First-principles data

## NaAsTe2 (space group C2/c)
r2SCAN+rVV10 results
remark: the crystal is unstable
energy to give off solid Te: 0.03 eV per Te atom